First-principles data

formula & space group & method & result & lab value \\
\hline
AgAlCl4 & I-4 & r2SCAN+rVV10 & crystal density 2.88 g/cm3; energy above the convex hull of competing phases 14 meV per atom; cohesive energy E_c 3.48 eV per atom & - \\
Ga2Te5 & C2/m & r2SCAN+rVV10 & crystal density 5.76 g/cm3; energy above the convex hull of competing phases 7 meV per atom; cohesive energy E_c 2.94 eV per atom & Ga2Te5 (tetragonal, I4/m): density 5.85 g/cm³ \\
LiScS2 & R-3m, rhombohedral & r2SCAN & crystal density 2.69 g/cm3; energy above the convex hull of competing phases -84 meV per atom; cohesive energy E_c 4.90 eV per atom & - \\
SmPt3H3 & P63/mmc & HSE06+D3 & crystal density 15.63 g/cm3; energy above the convex hull of competing phases -19 meV per atom & - \\